First-principles data

Calculations on TiSi2 (titanium disilicide) (Fddd) (C54 structure, axes b < a < c, in compression along [010], other stresses relaxed) with r²SCAN yield a compressive Cauchy stress at a compressive strain of 0.8% of 2.63 GPa, a compressive Cauchy stress at a compressive strain of 2% of 6.86 GPa, a compressive Cauchy stress at a compressive strain of 4% of 14.6 GPa, a compressive Cauchy stress at a compressive strain of 6% of 23.1 GPa, a compressive Cauchy stress at a compressive strain of 8% of 32.0 GPa and a compressive Cauchy stress at a compressive strain of 10% of 41.0 GPa.